Formula  Symmetry  Theory  Result
ZnIrNi2  Pmm2  r2SCAN meta-GGA  bare plasma frequency ωpl 4.56 eV; rms band velocity at the Fermi level 3.14 ×10⁵ m/s; interconnect figure of merit ρλ 8.47 ×10⁻¹⁶ Ω m²; lowest Drude plasma frequency 3.86 eV; largest principal value of ωp 5.45 eV; resistivity–mean free path product along the best axis 6.97 ×10⁻¹⁶ Ω m²
Au2AgY2  P4/mbm  r2SCAN meta-GGA  bare plasma frequency ωpl 4.24 eV; rms band velocity at the Fermi level 4.88 ×10⁵ m/s; interconnect figure of merit ρλ 14.9 ×10⁻¹⁶ Ω m²; lowest Drude plasma frequency 4.23 eV; largest principal value of ωp 4.25 eV; resistivity–mean free path product along the best axis 14.7 ×10⁻¹⁶ Ω m²
PtSc2P  Amm2  r2SCAN meta-GGA  bare plasma frequency ωpl 3.45 eV; rms band velocity at the Fermi level 4.84 ×10⁵ m/s; interconnect figure of merit ρλ 21.1 ×10⁻¹⁶ Ω m²; lowest Drude plasma frequency 2.55 eV; largest principal value of ωp 4.68 eV; resistivity–mean free path product along the best axis 13.0 ×10⁻¹⁶ Ω m²
IrLiTeO6  P-31c  r2SCAN meta-GGA  bare plasma frequency ωpl 1.26 eV; rms band velocity at the Fermi level 2.02 ×10⁵ m/s; interconnect figure of merit ρλ 67.5 ×10⁻¹⁶ Ω m²; lowest Drude plasma frequency 0.06 eV; largest principal value of ωp 1.55 eV; resistivity–mean free path product along the best axis 45.0 ×10⁻¹⁶ Ω m²
Ag2MgCaSb2  Pm  r2SCAN meta-GGA  bare plasma frequency ωpl 0.75 eV; rms band velocity at the Fermi level 3.77 ×10⁵ m/s; interconnect figure of merit ρλ 339 ×10⁻¹⁶ Ω m²; lowest Drude plasma frequency 0.71 eV; largest principal value of ωp 0.79 eV; resistivity–mean free path product along the best axis 314 ×10⁻¹⁶ Ω m²
La5NiGa2  Pbam  r2SCAN meta-GGA  bare plasma frequency ωpl 1.87 eV; rms band velocity at the Fermi level 1.98 ×10⁵ m/s; interconnect figure of merit ρλ 30.2 ×10⁻¹⁶ Ω m²; lowest Drude plasma frequency 1.55 eV; largest principal value of ωp 2.09 eV; resistivity–mean free path product along the best axis 24.7 ×10⁻¹⁶ Ω m²
Pd2Ni2Ti2ZrAs4  Pm  r2SCAN meta-GGA  bare plasma frequency ωpl 0.93 eV; rms band velocity at the Fermi level 1.89 ×10⁵ m/s; interconnect figure of merit ρλ 112 ×10⁻¹⁶ Ω m²; lowest Drude plasma frequency 0.72 eV; largest principal value of ωp 1.10 eV; resistivity–mean free path product along the best axis 78.0 ×10⁻¹⁶ Ω m²
C10H10AuN2O2S8  P2_1/c  r2SCAN+rVV10  bare plasma frequency ωpl 0.62 eV; rms band velocity at the Fermi level 1.23 ×10⁵ m/s; interconnect figure of merit ρλ 161 ×10⁻¹⁶ Ω m²; lowest Drude plasma frequency 0.10 eV; largest principal value of ωp 0.99 eV; resistivity–mean free path product along the best axis 63.3 ×10⁻¹⁶ Ω m²
Zn3Ni6Co  P2_1/m  r2SCAN meta-GGA  bare plasma frequency ωpl 4.40 eV; rms band velocity at the Fermi level 3.48 ×10⁵ m/s; interconnect figure of merit ρλ 12.5 ×10⁻¹⁶ Ω m²; lowest Drude plasma frequency 3.92 eV; largest principal value of ωp 4.72 eV; resistivity–mean free path product along the best axis 10.8 ×10⁻¹⁶ Ω m²
lithium monoboride  P6_3/mmc  r2SCAN meta-GGA  bare plasma frequency ωpl 4.91 eV; rms band velocity at the Fermi level 7.53 ×10⁵ m/s; interconnect figure of merit ρλ 17.5 ×10⁻¹⁶ Ω m²; lowest Drude plasma frequency 2.56 eV; largest principal value of ωp 7.71 eV; resistivity–mean free path product along the best axis 7.23 ×10⁻¹⁶ Ω m²
ZnCu6Y2  P-3m1  r2SCAN meta-GGA  bare plasma frequency ωpl 4.73 eV; rms band velocity at the Fermi level 5.34 ×10⁵ m/s; interconnect figure of merit ρλ 12.9 ×10⁻¹⁶ Ω m²; lowest Drude plasma frequency 4.54 eV; largest principal value of ωp 4.81 eV; resistivity–mean free path product along the best axis 12.8 ×10⁻¹⁶ Ω m²
Sn2InSe3  Immm  r2SCAN+rVV10  bare plasma frequency ωpl 3.36 eV; rms band velocity at the Fermi level 6.95 ×10⁵ m/s; interconnect figure of merit ρλ 31.6 ×10⁻¹⁶ Ω m²; lowest Drude plasma frequency 3.08 eV; largest principal value of ωp 3.67 eV; resistivity–mean free path product along the best axis 25.5 ×10⁻¹⁶ Ω m²
ZnRhMg  Imma  r2SCAN meta-GGA  bare plasma frequency ωpl 5.39 eV; rms band velocity at the Fermi level 6.86 ×10⁵ m/s; interconnect figure of merit ρλ 12.3 ×10⁻¹⁶ Ω m²; lowest Drude plasma frequency 3.64 eV; largest principal value of ωp 6.30 eV; resistivity–mean free path product along the best axis 9.32 ×10⁻¹⁶ Ω m²
Sn3Rh6CaSi  P-6m2  r2SCAN meta-GGA  bare plasma frequency ωpl 3.03 eV; rms band velocity at the Fermi level 3.17 ×10⁵ m/s; interconnect figure of merit ρλ 20.6 ×10⁻¹⁶ Ω m²; lowest Drude plasma frequency 2.95 eV; largest principal value of ωp 3.07 eV; resistivity–mean free path product along the best axis 18.8 ×10⁻¹⁶ Ω m²
CoZr4S8  C2/m  r2SCAN meta-GGA  bare plasma frequency ωpl 2.14 eV; rms band velocity at the Fermi level 3.33 ×10⁵ m/s; interconnect figure of merit ρλ 37.6 ×10⁻¹⁶ Ω m²; lowest Drude plasma frequency 1.07 eV; largest principal value of ωp 2.54 eV; resistivity–mean free path product along the best axis 27.8 ×10⁻¹⁶ Ω m²
ZnPt4Ba2Sb3  P-4m2  r2SCAN meta-GGA  bare plasma frequency ωpl 3.98 eV; rms band velocity at the Fermi level 5.60 ×10⁵ m/s; interconnect figure of merit ρλ 18.9 ×10⁻¹⁶ Ω m²; lowest Drude plasma frequency 3.05 eV; largest principal value of ωp 4.36 eV; resistivity–mean free path product along the best axis 15.2 ×10⁻¹⁶ Ω m²
Zr4MnRu3  P4/mmm  r2SCAN meta-GGA  bare plasma frequency ωpl 3.85 eV; rms band velocity at the Fermi level 4.47 ×10⁵ m/s; interconnect figure of merit ρλ 16.0 ×10⁻¹⁶ Ω m²; lowest Drude plasma frequency 3.70 eV; largest principal value of ωp 3.92 eV; resistivity–mean free path product along the best axis 14.8 ×10⁻¹⁶ Ω m²
Ag13Ga2  P-1  r2SCAN meta-GGA  bare plasma frequency ωpl 6.59 eV; rms band velocity at the Fermi level 10.5 ×10⁵ m/s; interconnect figure of merit ρλ 12.4 ×10⁻¹⁶ Ω m²; lowest Drude plasma frequency 6.33 eV; largest principal value of ωp 6.93 eV; resistivity–mean free path product along the best axis 11.2 ×10⁻¹⁶ Ω m²
In2Pt9Mg  P4/mmm  r2SCAN meta-GGA  bare plasma frequency ωpl 4.66 eV; rms band velocity at the Fermi level 4.14 ×10⁵ m/s; interconnect figure of merit ρλ 10.5 ×10⁻¹⁶ Ω m²; lowest Drude plasma frequency 3.86 eV; largest principal value of ωp 5.01 eV; resistivity–mean free path product along the best axis 8.93 ×10⁻¹⁶ Ω m²
Pt3Fe2Nb  P4/mmm  r2SCAN meta-GGA  bare plasma frequency ωpl 4.92 eV; rms band velocity at the Fermi level 5.39 ×10⁵ m/s; interconnect figure of merit ρλ 11.5 ×10⁻¹⁶ Ω m²; lowest Drude plasma frequency 2.33 eV; largest principal value of ωp 5.80 eV; resistivity–mean free path product along the best axis 8.22 ×10⁻¹⁶ Ω m²
LaAg6Sn6  Immm  r2SCAN meta-GGA  bare plasma frequency ωpl 4.69 eV; rms band velocity at the Fermi level 7.47 ×10⁵ m/s; interconnect figure of merit ρλ 17.9 ×10⁻¹⁶ Ω m²; lowest Drude plasma frequency 4.16 eV; largest principal value of ωp 4.98 eV; resistivity–mean free path product along the best axis 15.3 ×10⁻¹⁶ Ω m²
RuCoLa6Ca2  Fm-3m  r2SCAN meta-GGA  bare plasma frequency ωpl 2.48 eV; rms band velocity at the Fermi level 2.82 ×10⁵ m/s; interconnect figure of merit ρλ 26.2 ×10⁻¹⁶ Ω m²; transport spin polarization Pt -13 %
Cr3N2  C2/m  r2SCAN meta-GGA  bare plasma frequency ωpl 1.89 eV; rms band velocity at the Fermi level 1.81 ×10⁵ m/s; interconnect figure of merit ρλ 28.6 ×10⁻¹⁶ Ω m²; lowest Drude plasma frequency 0.90 eV; largest principal value of ωp 2.80 eV; resistivity–mean free path product along the best axis 13.3 ×10⁻¹⁶ Ω m²
Au2PtHf  Pmmn  r2SCAN meta-GGA  bare plasma frequency ωpl 4.24 eV; rms band velocity at the Fermi level 5.58 ×10⁵ m/s; interconnect figure of merit ρλ 17.8 ×10⁻¹⁶ Ω m²; lowest Drude plasma frequency 3.64 eV; largest principal value of ωp 4.81 eV; resistivity–mean free path product along the best axis 14.0 ×10⁻¹⁶ Ω m²
Hf2CoAs  P21/m  r2SCAN meta-GGA  bare plasma frequency ωpl 2.64 eV; rms band velocity at the Fermi level 2.99 ×10⁵ m/s; interconnect figure of merit ρλ 22.7 ×10⁻¹⁶ Ω m²; lowest Drude plasma frequency 2.22 eV; largest principal value of ωp 3.06 eV; resistivity–mean free path product along the best axis 17.9 ×10⁻¹⁶ Ω m²
Mn2ScCP  Cmcm  r2SCAN meta-GGA  bare plasma frequency ωpl 1.25 eV; rms band velocity at the Fermi level 1.70 ×10⁵ m/s; interconnect figure of merit ρλ 58.4 ×10⁻¹⁶ Ω m²; lowest Drude plasma frequency 0.67 eV; largest principal value of ωp 1.55 eV; resistivity–mean free path product along the best axis 36.3 ×10⁻¹⁶ Ω m²
Sn4PdIr3Mg2  P-4m2  r2SCAN meta-GGA  bare plasma frequency ωpl 3.61 eV; rms band velocity at the Fermi level 5.08 ×10⁵ m/s; interconnect figure of merit ρλ 21.2 ×10⁻¹⁶ Ω m²; lowest Drude plasma frequency 3.19 eV; largest principal value of ωp 3.80 eV; resistivity–mean free path product along the best axis 18.7 ×10⁻¹⁶ Ω m²
Hf2NpCa3N6  C2/m  r2SCAN meta-GGA  bare plasma frequency ωpl 0.97 eV; rms band velocity at the Fermi level 2.33 ×10⁵ m/s; interconnect figure of merit ρλ 136 ×10⁻¹⁶ Ω m²; lowest Drude plasma frequency 0.87 eV; largest principal value of ωp 1.09 eV; resistivity–mean free path product along the best axis 89.3 ×10⁻¹⁶ Ω m²
Cr4AlC2P  P-6m2  r2SCAN meta-GGA  bare plasma frequency ωpl 1.60 eV; rms band velocity at the Fermi level 1.49 ×10⁵ m/s; interconnect figure of merit ρλ 30.8 ×10⁻¹⁶ Ω m²; lowest Drude plasma frequency 1.32 eV; largest principal value of ωp 1.72 eV; resistivity–mean free path product along the best axis 27.1 ×10⁻¹⁶ Ω m²
LaPdCuAs2  I-4m2  r2SCAN meta-GGA  bare plasma frequency ωpl 3.95 eV; rms band velocity at the Fermi level 4.76 ×10⁵ m/s; interconnect figure of merit ρλ 16.2 ×10⁻¹⁶ Ω m²; lowest Drude plasma frequency 3.72 eV; largest principal value of ωp 4.37 eV; resistivity–mean free path product along the best axis 12.9 ×10⁻¹⁶ Ω m²
GaAu3Y4  Pmm2  r2SCAN meta-GGA  bare plasma frequency ωpl 2.94 eV; rms band velocity at the Fermi level 3.38 ×10⁵ m/s; interconnect figure of merit ρλ 21.3 ×10⁻¹⁶ Ω m²; lowest Drude plasma frequency 1.63 eV; largest principal value of ωp 4.14 eV; resistivity–mean free path product along the best axis 11.1 ×10⁻¹⁶ Ω m²
La4NiIn  P21/m  r2SCAN meta-GGA  bare plasma frequency ωpl 2.09 eV; rms band velocity at the Fermi level 2.45 ×10⁵ m/s; interconnect figure of merit ρλ 30.0 ×10⁻¹⁶ Ω m²; lowest Drude plasma frequency 1.84 eV; largest principal value of ωp 2.34 eV; resistivity–mean free path product along the best axis 25.6 ×10⁻¹⁶ Ω m²